According to HSE06 hybrid DFT, a neutral Mo-on-Al antisite defect (next to 8 Al and 4 Mo) in Al10CuNiMo4 (Pmmm) (pure-element reservoirs, 32-atom supercell) (remark: doubtful: it includes the strain energy of another functional's geometry) has a formation enthalpy of 1.54 eV.

According to r2SCAN meta-GGA, a neutral interstitial O atom in Nb2PdS2Se4 (C2/m) (pure-element reservoirs, 27-atom supercell) (remark: doubtful: it includes the strain energy of another functional's geometry) has a formation enthalpy of -0.31 eV.

According to PET-OMat-S (machine-learned potential), a neutral Ba vacancy (site 1 of 2) in Ba3ZrTi2O9 (P-3m1) (30-atom cell, from the pure elements) has a formation enthalpy of 8.07 eV.

According to mBEEF, a neutral Pb vacancy (site 2 of 2) in CdPb3SeTe3 (Pmmm) (pure-element reservoirs, 32-atom supercell) (remark: doubtful: it includes the strain energy of another functional's geometry) has a formation enthalpy of 1.96 eV.

According to PET-OMat-S (machine-learned potential), a neutral C vacancy (next to 1 Fe) in FeY2C2 (C2/m) (pure-element reservoirs, 30-atom supercell) has a formation enthalpy of 1.16 eV.

At the HSE06+D3(BJ) level, a neutral Ta-on-Te antisite defect (2-fold site) in TaTe5 (Cmcm) (Ta-rich limit, 36-atom supercell) (remark: doubtful: it includes the strain energy of another functional's geometry) shows a formation enthalpy of 1.46 eV.

According to DFT (PBEsol), a neutral P-on-Pd antisite defect in MoPdP2 (P63/mmc) (pure-element reservoirs, 32-atom supercell) has a formation enthalpy of 2.16 eV.

At the vdW-DF3-opt1 level, a neutral H interstitial in Hf4Se5Te3 (Pm) (24-atom cell, from the pure elements) (remark: doubtful: it includes the strain energy of another functional's geometry) shows a formation enthalpy of 0.76 eV.

At the MACE-MPA-0 (machine-learned potential) level, a neutral native As interstitial in SrAs (Immm) (Sr-rich limit, 32-atom supercell) shows a formation enthalpy of 2.09 eV.

According to SevenNet-l3i5 (machine-learned potential), a neutral Cu vacancy in CuGeF6 (P-1) (32-atom cell, from the pure elements) has a formation enthalpy of 4.64 eV.

According to DFT (PBEsol), a neutral Ag-on-Y antisite defect in Ag2Pd3Y3 (P63/mcm) (pure-element reservoirs, 32-atom supercell) has a formation enthalpy of 1.37 eV.

According to r2SCAN+SOC, a neutral In-on-Pd antisite defect in InPd2Hf (P4/mmm) (pure-element reservoirs, 32-atom supercell) has a formation enthalpy of 1.54 eV.